At the MS-B86bl level, Ti₃GeO (space group Pm-3m) shows a density of states within about 0.2 eV of the Fermi energy of 0.780 states/eV per atom, a spin polarization P close to the Fermi level of -17.97 % and a highest spin magnetic moment among all atomic sites of 0.721 μB.